Simulation summary

1. bcc Mo(110) / 4 atomic planes of bcc Ta(110) / CsCl-type NiAl(110) junction, written from the bottom layer up, lattice-matched with 6:6:4 surface cells, strains up to 2.4%, close-packed rows misoriented by 0° at the lower interface and 16° at the upper: r²SCAN (remark: an idealized interface; a layer is distorted or partly rebuilt) bottom Mo net Bader charge per unit interface area -2.2 e/nm², Bader net charge per nm² of interface, Ta 4.2 e/nm², net charge per unit area of the upper NiAl from Bader analysis -2.0 e/nm²
2. bcc Mo(001) / Ru-terminated CsCl-type RuAl(001) junction, lowest layer listed first, strain within 2.8%, close-packed rows parallel: r²SCAN (remark: an idealized interface) bottom Mo net Bader charge per unit interface area 4.6 e/nm², net charge per unit area of the upper RuAl from Bader analysis -4.6 e/nm²
3. bcc Mo(110) / about 7 Å of melt-quenched MoO2 / bcc W(110) junction, the lowest in energy of 3 small samples, listed from the bottom up, strained by up to 0.3%, close-packed rows parallel: r²SCAN (remark: a learned potential made the glass; the film has reacted with the leads) bottom Mo net Bader charge per unit interface area 5.3 e/nm², net Bader charge of the MoO2 normalised by interface area -13.2 e/nm², top W net Bader charge per unit interface area 7.9 e/nm²
4. bcc Mo(110) / one sheet of graphene / bcc W(110) junction, bottom to top, 8:11:8 surface-cell match, max strain 2.3%, close-packed rows of each layer rotated 11° then 11° from the layer below, zigzag rows for the sheet: r²SCAN+rVV10 (remark: an idealized interface; a layer is distorted or partly rebuilt) bottom Mo net Bader charge per unit interface area 3.9 e/nm², net Bader charge per area of the graphene -8.0 e/nm², top W net Bader charge per unit interface area 4.1 e/nm²